{"formula": "Hf2TiVO8", "sg": "Pmmn", "xc": "PBEsol", "net moment [μB per atom]": 0.08}